Compound & Symmetry & Functional & Result \\
\hline
chalcopyrite AgFeSe$_{2}$ & - & optB88-vdW & spin moment at the Fe site 3.05 Bohr magnetons \\
Bi3O4Cl & C2/c & vdW-DF3-opt2 & a-axis lattice constant 19.257 angstrom; lattice parameter b 5.683 angstrom; unit-cell edge length c 5.691 angstrom; unit-cell angle β 107.11 ° \\